vdW-DF gives In2Al3P2As3 (C2) (remark: doubtful: it includes the strain energy of another functional's geometry) an E_form of -0.49 eV per atom. MACE-MPA-0+D3(BJ) (machine-learned potential) gives Mg2Cd2ZnS5 (Imm2) an E_form of -1.04 eV per atom.